First-principles data

crystal  symmetry  system  functional  result
C8H7ClO2Ru  P-1  at 2 GPa  HSE06+D3  calculated direct gap E_g,dir 4.022 eV
MgLaNi2Ga2  #164  +2.4% biaxial strain in the (0001) plane  DFT (PBEsol)  cell volume per atom 18.1 Å^3/atom
WSi  #198  on the lattice of CrSi  DFT (PBEsol)  DOS within ~0.2 eV of E_F 0.470 states/eV per atom
Mo3Sb7  Im-3m  +2% uniaxial strain along [001], other dimensions held  DFT (r2SCAN)  mean NN distance 2.827 Å; minimum first-shell distance around Mo 2.814 Å; largest Mo–ligand distance in the first coordination shell 3.127 Å